## baddeleyite (zirconium dioxide), Y-on-Zr substitution, charge +1, spin 1, about C1 symmetry, nucleus: O with 3 Zr at 2.07 to 2.17 Å, 2.66 Å from the atom with the most spin
HSE06 results
remark: a lower, rearranged state exists
net p spin on the atom (in its PAW sphere): 0.051 electrons

## HfZrO4 (Pc), Si on Hf's site next to W on Hf's site, polar orthorhombic phase, Hf and Zr in alternate (001) planes, charge 0, spin 1, about C1 symmetry, nucleus: O with 1 W at 2.06 Å, 1 Hf at 2.10 Å and 1 Zr at 2.14 Å, 2.06 Å from the atom with the most spin
HSE06 results
net p spin on the atom (in its PAW sphere): 0.016 electrons

## aluminum nitride, Ti–Mg complex (Ti$_{\mathrm{Al}}$–Mg$_{\mathrm{Al}}$), charge -1, spin 1/2, about Cs symmetry, nucleus: N with 3 Al at 1.87 Å and 1 Ti at 2.09 Å, 2.09 Å from the atom with the most spin
HSE06 results
net p spin on the atom (in its PAW sphere): 0.002 electrons

## monoclinic hafnia, Cd-on-Hf substitution, charge -1, spin 1/2, about C1 symmetry, nucleus: O with 3 Hf at 2.07 to 2.15 Å, 2.39 Å from the atom with the most spin
HSE06 results
remark: this charge is never the stable one
net p spin on the atom (in its PAW sphere): 0.161 electrons

## α-aluminum oxide (R$\bar{3}$c, rhombohedral), Pd-on-Al substitution, charge -1, spin 1, about C3 symmetry, nucleus: O with 3 Al at 1.81 to 1.95 Å and 1 Pd at 2.18 Å, 2.18 Å from the atom with the most spin, mean of 6 alike
HSE06 results
net p spin on the atom (in its PAW sphere): 0.081 electrons

## rutile SnO2 (P42/mnm), Bi on Sn's site, charge 0, spin 1/2, about D2h symmetry, nucleus: O with 2 Sn at 2.05 Å and 1 Bi at 2.18 Å, 2.18 Å from the atom with the most spin, mean of 4 alike
HSE06 results
net p spin on the atom (in its PAW sphere): 0.094 electrons

## beta-gallium(III) oxide, Pt-on-Ga substitution, charge 0, spin 1/2, on the Ga site with 6 O at a mean 2.00 Å, about C1 symmetry, nucleus: O with 3 Ga at 1.84 to 2.01 Å and 1 Pt at 2.29 Å, 2.29 Å from the atom with the most spin
HSE06 results
net p spin on the atom (in its PAW sphere): 0.107 electrons